When thermal ALD of Rh on Rh(211) from Rh(C2H4)2(acac), then N2H4 (doses: 10 Pa for 2 s then 100 Pa for 10 s, with 5 s purges, acac: acetylacetonate) is calculated with a mean-field microkinetic model on rev-vdW-DF2 (worse than guessing on published processes) (remark: this model missed its lab check; every site acts as a step edge in the model; the model has no sink for the precursor's carbon, so any that stays limits growth; self-limited growth, with solid C favoured), the net Rh growth per cycle at 200 °C is 1.1 atoms/nm² and the net Rh growth per cycle at 300 °C is 2.6 atoms/nm².